DFT results

amorphous form of GaF₃, reaction Ga* + 3 F* + HCl(g) → Ga vacancy + GaF2Cl(g) + HF(g) at a top Ga atom (originally bonded to 5 F), 1.39 nm² slab cell by rev-vdW-DF2//r²SCAN+rVV10 (remark: r2SCAN+rVV10 missed its lab check on which materials etch; one site of one small amorphous model) -> overall reaction energy per atom removed 2.05 eV
interstitial H in the subsurface of Ni/Si-terminated NiSi(010), axes b < a < c, 1.7 H atoms/nm², most stable site 2.15 to 4.3 Å deep by rev-vdW-DF2 -> largest displacement of a host atom 0.13 Å, strain energy of the host lattice 0.17 eV
gas-phase reaction Te(SiMe3)2 → Te(SiMe3) + SiMe3 by a collision-limit estimate on PBE0-D3(BJ) (remark: not checked against measurements; spin-orbit coupling is treated only roughly) -> log10 of an upper bound on the high-pressure rate constant in s⁻¹ (200 °C) -11.8, log10 of an upper bound on the high-pressure rate constant in s⁻¹ (300 °C) -6.4, log10 of an upper bound on the high-pressure rate constant in s⁻¹ (400 °C) -2.5
N solute at the Cu(111)∥bcc-Ta(110) CSL interface, most stable solute site, one solute atom every 0.78 nm², 14:10 match of surface cells, rotated 10.2°, Ta strained 3.1% and -2.7% in-plane by r²SCAN (remark: an idealized interface, with no sites tried inside the Ta) -> shortest N-Ta distance from the solute 2.03 Å, shortest N-Cu distance from the solute 2.79 Å, Bader charge of the N solute -1.74 e, Voronoi volume of the N solute 10.7 Å³
Sb-doped wurtzite AlN with Sb on 25% of cation sites, stress-free, Al₃₆Sb₁₂N₄₈ SQS supercell, one configuration, monodomain by HSE06 (remark: not checked against measurements) -> elastic constant C11 259 GPa, elastic constant C12 108 GPa, elastic constant C13 102 GPa, elastic constant C33 306 GPa, elastic constant C44 88 GPa
neutral V atom interacting with a neutral Co atom in vacuum, lowest-lying state found, measured from the free-atom dissociation limit by scalar-relativistic LDA (remark: not checked against measurements) -> interaction energy (1.1 Å apart) 25.86 eV, interaction energy (1.2 Å apart) 11.42 eV, interaction energy (1.3 Å apart) 3.286 eV, interaction energy (1.4 Å apart) -1.078 eV, interaction energy (1.5 Å apart) -3.275 eV, interaction energy (1.6 Å apart) -4.259 eV
ethylenediamine adsorbed on hydroxylated α-Al2O3(0001), with 15.3 bridging OH per nm², adsorbed as the whole molecule, 0.73 per square nanometre by HSE06-D3//r²SCAN+rVV10 (remark: not checked against measurements) -> adsorption energy (negative if bound) -0.89 eV
loss of H⁺ from gas-phase AsHF⁺ leaving neutral AsF by ωB97M-V//ωB97X-D3(BJ) (remark: not checked against measurements) -> dissociation energy at 0 K 7.06 eV
wurtzite AlN with Er on 4.17% of the cation sites, stress-free, one quasi-random Al46Er2N48 cell by PBEsol (remark: the same calculation in r2SCAN+rVV10 missed its lab check) -> optical permittivity perpendicular to c 4.69, optical permittivity along c 4.91
clean W(110) surface, SiH3(NSi2H6) adsorbed on a full inhibitor layer of (dimethylamino)trimethylsilane (bound by SiMe3(NMe2) → SiC5H14N* + ½ H2; 2.0 per nm²), less one molecule per cell,, in-plane cell area 1.48 nm² by r²SCAN+rVV10 -> shortest distance from the molecule's Si to the surface's W 2.51 Å, height of the precursor's Si above the undisturbed layer's top heavy atom -2.8 Å, net Bader charge of the adsorbed molecule -1.84 e
neutral Ba atom interacting with a neutral Hf atom in vacuum, lowest-lying state found, measured from the free-atom dissociation limit by scalar-relativistic LDA (remark: not checked against measurements) -> interaction energy (0.4 Å apart) 8497.2 eV, interaction energy (0.45 Å apart) 5858.5 eV, interaction energy (0.5 Å apart) 4176.8 eV, interaction energy (0.6 Å apart) 2274.2 eV, interaction energy (0.7 Å apart) 1295.0 eV, interaction energy (0.8 Å apart) 765.8 eV
amorphous InGaZnO_x (In/Ga/Zn molar ratio 3/2/1), Ga atom (bonded to 4 O; 3.75 Å from the defect) at an O vacancy holding one H (charge +1; as H on metal; the missing O was bonded to 2 In and 1 Zn; nearest metals In at 1.9 Å, Zn at 2.3 Å, In at 2.6 Å, Ga at 2.9 Å and Ga at 3.3 Å) by r²SCAN (remark: not checked against measurements; a learned potential made the glass; includes a lasting rearrangement of the glass; without the cell's charged background, about 0.2 eV higher per unit of positive charge; with the core hole its sign may differ) -> initial-state Ga 1s binding-energy shift (relative to its element's mean in the defect-free film) 0.33 eV, initial-state Ga 1s binding-energy shift (relative to the same atom without the defect) 0.36 eV
amorphous In-Ga-Zn oxide (In:Ga:Zn = 1:2:1), Ga atom (neighbours O at 1.80, 1.86 and 1.88 Å; H at 1.61 Å; nearest metal In at 3.02 Å; 1.61 Å from the defect) at an O vacancy holding one H (charge 0; as H on metal; the missing O was bonded to 1 In and 2 Ga; nearest metals Ga at 1.9 Å, In at 2.6 Å, Ga at 2.7 Å, In at 3.0 Å and In at 3.6 Å) by HSE06 on r²SCAN geometries (remark: not checked against measurements; a learned potential made the glass; this method's Ga and In couplings were 30 to 70% too small in two measured radicals; the isotropic part lacks core polarization; this form is never the stable one in HSE06) -> isotropic ⁶⁹Ga hyperfine coupling 227 MHz, principal ⁶⁹Ga hyperfine value (smallest in size) 217 MHz, principal ⁶⁹Ga hyperfine value (middle in size) 217 MHz, principal ⁶⁹Ga hyperfine value (largest in size) 246 MHz
methylated silica glass (SiCOH) with three Si atoms for every two methyl groups (simulation cell Si₂₇C₁₈O₄₅H₅₄), one CH4 molecule, at the limiting aperture of a single model cell, centered 1.77 Å from the closest atom of the undeformed glass, with a nearest contact of 2.15 Å from diffusant H to network H by r²SCAN on r²SCAN+rVV10 geometries (remark: not checked against measurements; the glass is a bond-switching model; the gas only turns or shifts at the saddle; one of the path's saddles is unconfirmed, so the barrier may be too low; a lower path may be missing; the top is approximate, as no saddle converged) -> barrier to permeation (highest point of the easiest path through the glass, relative to the free gas) 0.35 eV, barrier to diffusion (highest point of the easiest path through the glass, relative to the lowest site) 0.37 eV
Rh(PF₃)₂* dissociation into Rh(PF₃)* and PF₃* on Rh(111) by RPBE//rev-vdW-DF2 (remark: an earlier saddle may be higher) -> activation barrier from the adsorbed reactant 0.14 eV
GaN(101̄0) fully covered with Ga-NH₂ and N-H groups (one NH₂ per top Ga, one H per top N), O atom (in ClMoO2; bonded to Mo) of the adsorbed product of the step N-H* + MoO2Cl2 → N-MoO2Cl* + HCl, adsorbed at an areal density of 1.01/nm² by HSE06 ΔSCF on r²SCAN+rVV10 geometries (remark: its lab check passed, but had no case like this; the product may have lower forms; less sure, as electrons probably drifted into a level that the hole pulls down) -> core-level O 1s binding energy (from the vacuum level of the adsorbate-free surface, calibrated to one measured line) 534.85 eV
monoclinic ZrO₂ (#14), point defect Pdᵢ by HSE06 (remark: a lower state may be missing; less sure for a partly filled d or f shell; a charge may not be stable; the host's gap may be too narrow; this method missed its lab check) -> transition level above valence band (+2/+1) 3.10 eV, transition level below conduction band (+2/+1) 2.17 eV, transition level above valence band (+1/0) 3.13 eV, transition level below conduction band (+1/0) 2.14 eV
reaction Al(CH3)3* → Al(CH3)2* + CH3* on Al/Ni-terminated NiAl(110) precovered with 3.7 (Cp) per nm², slab cell with a surface area of 1.64 nm² by optB88-vdW//rev-vdW-DF2 (remark: the same calculation in rev-vdW-DF2 missed its lab check on clean surfaces' barriers; the barrier may be too high, as the path starts above the reactants' lowest state; the saddle has no imaginary mode on a rigid slab; the saddle is mainly another motion than the bond's breaking; it binds differently on the clean surface; the clean surface's cell may differ in width) -> energy of the transition state less that on the clean surface, both relative to the gas 1.09 eV
a-In-Zn-O (In:Zn = 5:1) containing an H_i defect, mean over samples by HISS (remark: a learned potential made the glass; the activation energy is too high, to judge by measurements) -> long-range migration barrier from the deepest site (charge +1) 1.40 eV
gaseous SbEt2, name: diethylantimony by r²SCAN-D4//ωB97X-D3(BJ) (remark: not checked against measurements) -> vertical ionization energy 7.50 eV, adiabatic ionization energy 7.28 eV, vertical electron affinity 0.81 eV, adiabatic electron affinity 0.92 eV, anion vertical detachment energy 0.90 eV
Ti at the Σ9 (111)/(1̄1̄5) asymmetric [11̄0] tilt boundary of an fcc Cu bicrystal, 1 solute atom per 1.00 nm² by PBEsol (remark: only its sign in r2SCAN was checked against measurements) -> Rice-Wang change in the work of separation per solute atom (negative if embrittling) (solute at its most stable site on either fracture surface) 0.17 eV
amorphous SiO2 with 4.1 OH per nm², reaction O-H* + Mo(cht)(CO)3 → O-Mo(CO)3(cht·H)* (Mo(cht)(CO)3 = tricarbonyl(cycloheptatriene)molybdenum) at a full inhibitor layer of trimethoxy(propyl)silane (bound by Si(nPr)(OMe)3 + H* → SiC5H13O2* + CH4O; 2.8 per nm²), 1.45 nm² cell, gas at 10 Pa by transition-state theory on rev-vdW-DF2//r²SCAN+rVV10 (remark: not checked against measurements; from a constrained structure, not a true saddle; one patch of a glass that a learned potential made; the slab has a lower form; with estimated vibrations) -> log10 of the rate constant of the reaction from the adsorbed state in s⁻¹ (250 °C) -14.8
isolated slab with 8 metal-atom layers built from bulk P42/nmc HfO₂ in the (100) orientation, hkl for a 3.6 × 3.6 × 5.2 Å cell, ε_biax = +3%, bare by HSE06 on r²SCAN+rVV10 geometries (remark: not checked against measurements; the film left that phase as it relaxed, and what it became depends on the search; the k-mesh can miss a band edge) -> ionisation energy (mean of both faces) 6.82 eV, electron affinity (mean of both faces) 1.49 eV, theoretical band gap (counting any surface states) 5.33 eV
bare TiSi₂ (001) substrate (C54 phase), N atom (in C2H6NSn; bonded to 2 C and Sn) of reacted Sn(NMe2)4 (split into C2H6NSn (on Si and Ti), 2 × C2H6N (on Ti) and C2H6N (on Si)), adsorbed at an areal density of 0.64/nm² by r²SCAN ΔSCF on r²SCAN+rVV10 geometries (remark: not checked against measurements; the thin slab distorts; the surface is metastable, as it has a lower form; other products may be lower) -> core-level N 1s binding-energy shift (relative to N bonded to 2 C and Sn in gaseous Sn(NMe2)4, after adding the adsorbate-free surface's work function) -1.82 eV, initial-state part of the N 1s shift (relative to N bonded to 2 C and Sn in gaseous Sn(NMe2)4, after adding the adsorbate-free surface's work function) 0.23 eV, final-state (screening) part of the N 1s shift (relative to N bonded to 2 C and Sn in gaseous Sn(NMe2)4, after adding the adsorbate-free surface's work function) -2.05 eV
gas-phase dissociative electron attachment e⁻ + InF3(NHMe2) → InF3⁻ + HNMe2 by PBE0-D3(BJ)//ωB97X-D3(BJ) (remark: not checked against measurements) -> thermochemical threshold energy at 0 K -0.87 eV
shorted capacitor of wurtzite Al0.67Sc0.33N (0001) on Ti-ended TiN(111) and under Al(111), 8 cation planes thick, ordered alloy with zigzag chains of the rarer cation, rock-salt TiN and fcc Al strained to fit the film, abrupt single-domain model, polarized toward the top interface, at the interface that the polarization points away from by r²SCAN+rVV10 (remark: not checked against measurements; the bottom electrode is strained by up to 5.6%) -> distance from the film's outermost cations to the electrode's first plane 2.46 Å, buckling of the electrode's first plane 0.09 Å, Bader charge of the nearer half of the electrode 5.76 e/nm², mean Bader charge of the film's outermost N -2.18 e, greatest height of the film's N beyond its outermost cations 0.85 Å
clean Ru(0001) surface, reaction [C2H3O2]* + Hf(MeCp)2Me(OMe) → Me* + [C2H3O2]Hf(MeCp)2(OMe)* (Hf(MeCp)2Me(OMe) = methoxo(methyl)bis(methylcyclopentadienyl)hafnium) at a full inhibitor layer of acetic acid (bound by AcOH → C2H3O2* + ½ H2; 7.6 per nm²), in-plane cell area 1.57 nm² by rev-vdW-DF2//r²SCAN+rVV10 (remark: not checked against measurements; from a constrained structure, not a true saddle) -> transition-state energy (relative to the separated reactants) 4.19 eV, activation barrier (from the adsorbed state) 4.69 eV
Ru(0001) surface covered by disordered RuO₂ with 3.8 OH/nm² (Ru native-oxide model), reaction MoCl5 → MoCl4* + Cl* at a full inhibitor layer of (dimethylamino)trimethylsilane (bound by SiMe3(NMe2) + H* → SiC3H9* + C2H7N; 2.5 per nm²), less one molecule per cell,, 1.57 nm² supercell, gas pressure 10 Pa by transition-state theory on rev-vdW-DF2//r²SCAN+rVV10 (remark: not checked against measurements; its electronic state is in doubt; one patch of a glass that a learned potential made; with estimated vibrations) -> Arrhenius activation energy of the reaction from the adsorbed state (400 °C) 0.30 eV, log10 of the rate constant of the reaction from the adsorbed state in s⁻¹ (400 °C) 10.9, log10 of the reverse rate constant in s⁻¹ (400 °C) 12.7, log10 of the forward rate per site in s⁻¹, ignoring the reverse reaction (400 °C) 4.1
the gas-phase reaction V(SiMe3)Cl3 → VCl3 + SiMe3 by ωB97M(2)//PBE0-D3(BJ) (remark: not checked against measurements) -> bond dissociation enthalpy at 298 K 184.1 kJ/mol
Ru(0001) (clean) vs. a-HfO₂ (6.7 OH nm⁻²), initial uptake of trichloro(cyclopentadienyl)hafnium after the inhibitor bis(dimethylamino)dimethylsilane (100 Pa; a full layer wherever it stays), at 10 Pa precursor by transition-state theory on r²SCAN+rVV10 (no better than guessing on published processes) (remark: this method missed its lab check on sticking probabilities; first steps on ideal surfaces, not a film's selectivity; one patch of a glass that a learned potential made; this approach missed its lab check on selectivity; uptake on HfO2 is rough; uptake on Ru(0001) may be too high) -> log10 of the uptake rate on Ru(0001) over that on HfO2 (150 °C) 2.2, log10 of the uptake rate on Ru(0001) over that on HfO2 (250 °C) 1.3, log10 of the uptake rate on Ru(0001) over that on HfO2 (350 °C) 0.7
RhSi (#198), randomly distributed Rh vacancies, concentration 12% on the rhodium sublattice, 6.2 per 100 sites overall by PBEsol -> density 7.84 g/cm³, volume change from the perfect crystal with as many sites (uncertain by 0.5 points or more) -2.1 %
asymmetric 48.6° grain boundary (2 -5 0)/(-14 -1 8) (Σ87) in L12 Al3Sc by r²SCAN + Landauer transport (remark: this method missed its lab check on pure metals' clean boundaries) -> specific resistance 1.88 fΩ m², mean electron reflection probability 52.1 %, Landauer conductance per area 0.2767 ×10¹⁵ S/m²